r²SCAN predicts that H interstitial in low-density amorphous InGaZnO4 (5.24 g/cm³) (charge +1, as a hydroxyl whose O is bonded to Zn at 2.20 Å, In at 2.21 Å, In at 2.26 Å, with the next O 2.36 Å from H) (remark: a learned potential made the glass; this method's wavenumbers just missed their lab check) has an O-H stretching vibration wavenumber without anharmonic correction of 3598 cm⁻¹, an O–H distance of 0.975 Å and a Bader charge of H of 0.60 e.